First-principles data

We ran DFT-HSE06 on orthorhombic cesium vanadium oxide CsVO3 [No. 57] and found that its computed minimum vertical gap between the valence and conduction bands is 4.73 eV.
We ran DFT-HSE06 on tetragonal Li3 Sb1 Se4 [No. 121] and found that its computed minimum vertical gap between the valence and conduction bands is 2.54 eV, its theoretical density is 3.75 g/cm3 and its energy above the lowest-energy combination of other phases is -8 meV per atom.
We ran DFT-PBE on triclinic yttrium hafnium oxide Y2Hf5O13 [No. 1] and found that its computed minimum vertical gap between the valence and conduction bands is 4.44 eV.
When triclinic iron titanium oxide Fe5Ti3O12 [No. 1] is calculated with r2SCAN+U, the computed minimum vertical gap between the valence and conduction bands is 0.90 eV.